clean Cu(111) surface, surface Cu atom (bonded to 9 Cu, and to O of the adsorbate; level with the adsorbate-free surface's top heavy atom) beside reacted POCl3 (split into Cl2OP (on Cu) and Cl (on Cu)), coverage 1.14 per nm² by r2SCAN on r2SCAN+rVV10 geometries (remark: other products may be lower) → ground-state QTAIM charge of Cu 0.19 e, Bader atomic charge q(Cu) in the core-hole final state, hole charge counted 0.69 e